Simulation summary

formula & symmetry & case & method & remark & result \\
\hline
orthorhombic TiVSi$_2$ (titanium vanadium silicide) & Cmmm, orthorhombic & - & GGA-PBE & - & near-Fermi-level density of states (DOS, window half-width ≈ 0.2 eV) 0.623 states/eV per atom \\
orthorhombic NiPtGeSi (010) & Pmc2$_1$, orthorhombic & 17.7 Å thick layer & GGA-PBE & - & near-Fermi-level density of states (DOS, window half-width ≈ 0.2 eV) 0.398 states/eV per atom \\
Ag2CuSn & Pmn21 & - & LDA & - & near-Fermi-level density of states (DOS, window half-width ≈ 0.2 eV) 0.254 states/eV per atom \\
W & Im-3m & (111) surface, 10.0 Å film & GGA-PBEsol & - & near-Fermi-level density of states (DOS, window half-width ≈ 0.2 eV) 0.608 states/eV per atom \\
trigonal SnSTe & P3m1, trigonal & atomically thin sheet, thickness 1 layer & LDA & - & near-Fermi-level density of states (DOS, window half-width ≈ 0.2 eV) 0.418 states/eV per atom \\
tetragonal Au-Tl compound AuTl$_2$ (101) & I4/mcm, tetragonal & 4.4 Å thick layer & GGA-PBE & - & near-Fermi-level density of states (DOS, window half-width ≈ 0.2 eV) 0.475 states/eV per atom \\
orthorhombic MoSi$_2$C$_3$ & Imm2, orthorhombic & - & LDA & - & near-Fermi-level density of states (DOS, window half-width ≈ 0.2 eV) 0.458 states/eV per atom \\
monoclinic YCBr & C2/m, monoclinic & atomically thin sheet, 2 layers thick & LDA & - & near-Fermi-level density of states (DOS, window half-width ≈ 0.2 eV) 0.268 states/eV per atom \\
hexagonal NbMoN$_2$ (niobium molybdenum nitride) & P-6m2, hexagonal & (11-20) surface plane, 4.4 Å thick layer & PW91 & - & near-Fermi-level density of states (DOS, window half-width ≈ 0.2 eV) 0.693 states/eV per atom \\
Sr-Hg compound SrHg & - & (110) slab, slab thickness of about 8 Å & GGA-PBEsol & - & near-Fermi-level density of states (DOS, window half-width ≈ 0.2 eV) 0.904 states/eV per atom \\
monoclinic VSn$_2$S$_6$ (vanadium tin sulfide) & C2/m, monoclinic & atomically thin sheet, thickness 1 layer & r2SCAN+rVV10 & - & near-Fermi-level density of states (DOS, window half-width ≈ 0.2 eV) 0.111 states/eV per atom; electron spin polarization in an energy window around E$_F$ 96.95 %; largest local spin magnetic moment μ$_{spin}$ 1.120 μ_B \\
monoclinic Ag-Cu-Sn compound AgCu$_2$Sn (010) & P2$_1$/m, monoclinic & 8.9 Å thick layer & WC & - & near-Fermi-level density of states (DOS, window half-width ≈ 0.2 eV) 0.293 states/eV per atom \\
orthorhombic IrMoO$_5$ (iridium molybdenum oxide) & Amm2, orthorhombic & (010) surface plane, 7.9 Å thick layer & r²SCAN & - & near-Fermi-level density of states (DOS, window half-width ≈ 0.2 eV) 0.315 states/eV per atom \\
orthorhombic VWSi$_4$ (vanadium tungsten silicide) & Cmmm, orthorhombic & (100) surface plane, 11.2 Å thick layer & r²SCAN & - & near-Fermi-level density of states (DOS, window half-width ≈ 0.2 eV) 0.594 states/eV per atom \\
orthorhombic Ta-W-Mo compound Ta$_2$WMo$_3$ (010) & Amm2, orthorhombic & 6.9 Å thick layer & GGA-PBE & doubtful & near-Fermi-level density of states (DOS, window half-width ≈ 0.2 eV) 0.982 states/eV per atom \\
beta-MoGe$_2$ (001) & I4/mmm, tetragonal & 16.4 Å thick layer & GGA-PBE & - & near-Fermi-level density of states (DOS, window half-width ≈ 0.2 eV) 0.495 states/eV per atom \\
Li3Ga2 & R-3m & (0001) surface, 9.2 Å film & r²SCAN & - & near-Fermi-level density of states (DOS, window half-width ≈ 0.2 eV) 0.403 states/eV per atom \\
NiH (nickel hydride) & - & (001) slab, ca. 9 Å thick, outermost nickel exchanged for cobalt & GGA-PBE & - & near-Fermi-level density of states (DOS, window half-width ≈ 0.2 eV) 0.775 states/eV per atom; electron spin polarization in an energy window around E$_F$ -63.10 %; largest local spin magnetic moment μ$_{spin}$ 1.420 μ_B \\
orthorhombic Ir-Pt compound IrPt (010) & Pmmn, orthorhombic & 5.8 Å thick layer & GGA-PBE & - & near-Fermi-level density of states (DOS, window half-width ≈ 0.2 eV) 1.522 states/eV per atom \\
orthorhombic TiNbO$_4$ (titanium niobium oxide) & Cmmm, orthorhombic & - & GGA-PBEsol & - & near-Fermi-level density of states (DOS, window half-width ≈ 0.2 eV) 0.562 states/eV per atom \\
orthorhombic NbW$_2$MoSi$_8$ (niobium tungsten molybdenum silicide) & Cmmm, orthorhombic & (010) surface plane, 4.0 Å thick layer & GGA-PBE & - & near-Fermi-level density of states (DOS, window half-width ≈ 0.2 eV) 1.033 states/eV per atom \\
La2BiO2 & I4/mmm & (101) surface, 3.9 Å film & GGA-PBEsol & - & near-Fermi-level density of states (DOS, window half-width ≈ 0.2 eV) 0.427 states/eV per atom \\
hexagonal Mo-Ru compound MoRu (11-20) & P-6m2, hexagonal & 8.2 Å thick layer & GGA-PBEsol & - & near-Fermi-level density of states (DOS, window half-width ≈ 0.2 eV) 1.023 states/eV per atom \\
orthorhombic Pt-Ag-Cu-Zn compound PtAgCuZn & Pmm2, orthorhombic & - & r2SCAN+D3(BJ)-ATM+SOC & - & near-Fermi-level density of states (DOS, window half-width ≈ 0.2 eV) 0.291 states/eV per atom; average electron speed at the Fermi level 8.392 10⁵ m/s \\